Simulation summary

Task: estimate the r2SCAN result for Zn3Pt2Rh in No. 123.
Answer: states at the Fermi level 0.20 per eV per atom

Task: estimate the r2SCAN result for Al3GaTi2 in No. 65.
Answer: states at the Fermi level 0.40 per eV per atom

Q: What does r2SCAN give for Mn3FeAsP3 in Pm?
A: The states at the Fermi level is 0.44 per eV per atom.

Q: What does r2SCAN give for Ca4Pt2Au in R-3m?
A: The states at the Fermi level is 0.39 per eV per atom.

Q: What does r2SCAN give for Y3Co4Ge4 in Immm?
A: The states at the Fermi level is 0.28 per eV per atom.

Task: estimate the r2SCAN result for LaRh2In2 in P4/nmm.
Answer: states at the Fermi level 0.50 per eV per atom

Task: estimate the r2SCAN result for Pt2Mg3 in No. 164.
Answer: states at the Fermi level 0.37 per eV per atom

Task: estimate the r2SCAN result for AuRuLa3 in No. 62.
Answer: states at the Fermi level 0.68 per eV per atom

Q: What does r2SCAN give for Ag2Mg3La2 in No. 12?
A: The states at the Fermi level is 0.74 per eV per atom.

Task: estimate the r2SCAN result for TiRh4Zn2Sn in P4/mmm.
Answer: states at the Fermi level 0.30 per eV per atom

Q: What does r2SCAN give for YPd2Sb in Fm-3m?
A: The states at the Fermi level is 0.29 per eV per atom.

Task: estimate the r2SCAN result for Ir7Sc3P4 in No. 12.
Answer: states at the Fermi level 0.33 per eV per atom

Task: estimate the r2SCAN result for Ca3Ag7Ga4 in C2/m.
Answer: states at the Fermi level 0.39 per eV per atom

Q: What does r2SCAN give for SnInPt6 in No. 123?
A: The states at the Fermi level is 0.53 per eV per atom.

Q: What does r²SCAN+U give for NbAmCu2Ra2O8 in No. 123?
A: The states at the Fermi level is 0.11 per eV per atom.

Q: What does r2SCAN give for Ru3Sc4Si in No. 123?
A: The states at the Fermi level is 0.50 per eV per atom.

Task: estimate the r2SCAN result for Rh3YAs2 in No. 12.
Answer: states at the Fermi level 0.28 per eV per atom

Q: What does r2SCAN give for Ca5Pd2Pt in I4/mcm?
A: The states at the Fermi level is 0.54 per eV per atom.

Q: What does r2SCAN give for Pd2YCa in No. 123?
A: The states at the Fermi level is 0.49 per eV per atom.

Q: What does r2SCAN give for CdCu2 Laves phase in No. 194?
A: The states at the Fermi level is 0.33 per eV per atom.

Q: What does r2SCAN give for Cr4TiZr in No. 164?
A: The states at the Fermi level is 0.63 per eV per atom.

Task: estimate the r2SCAN result for IrNb4Ti4 in No. 139.
Answer: states at the Fermi level 1.39 per eV per atom

Q: What does r2SCAN give for CeAsS in No. 62?
A: The states at the Fermi level is 0.21 per eV per atom.

Q: What does r2SCAN give for SnCaLi in No. 187?
A: The states at the Fermi level is 0.34 per eV per atom.